Hf [P63/mmc], Rh diffusion by exchange with a vacancy, on Hf's site, paired with a vacancy of Hf; r2SCAN; magnetic moment of Rh at the transition state 0 μ_B; relaxation volume at the saddle point -14.3 Å^3; shortest Rh–Hf separation in the transition-state geometry 2.50 Å